Within non-SCC DFTB (tight binding), 2H-SiC (P63mc) (started as wurtzite) is found to have an energy difference ΔE with respect to the P63mc phase of 10.78 meV atom⁻¹.

cubic zinc sulfide was studied in PBEsol, where its energy difference ΔE with respect to the P63mc phase equals -1.41 meV atom⁻¹.